fcc Ar (Fm-3m), at 4 GPa / rMGGAC (remark: doubtful) / mh* (harmonic average over directions) 1.783 m0
CaZrN2O8 (P-3) / LDA+U (remark: doubtful) / mh* (harmonic average over directions) 1.592 m0
pyrite-type PtN2, -1% biaxial strain in the (111) plane / N12 / mh* (harmonic average over directions) 0.271 m0 / ΔE vs. the undeformed cell 3.333 meV per atom / average in-plane normal stress (+ tensile, − compressive) -5.524 GPa
SiI3F (Pnma), at 4.5 GPa / DFT-LDA (remark: doubtful) / mh* (harmonic average over directions) 0.832 m0